formula & space group & case & method & remark & electron effective mass [mₑ] \\
\hline
SrSb4O6Br2 & I4/mmm, tetragonal & - & r2SCAN & - & 0.34 \\
Ag2CdGeTe3Se & Cm, monoclinic & - & HLE17 & doubtful: the gap is so narrow that the bands may be inverted & 0.08 \\
WMo3Se8 & P-6m2 & -2% biaxial strain in the (0001) plane & GFN1-xTB (tight binding) & doubtful: it relaxed to a cell whose proportions differ from the given one's by over 8% & 0.89 \\
Mg3SnSi2O8 & C2/m & +1% biaxial strain in the (100) plane & r2SCAN & - & 2.31 \\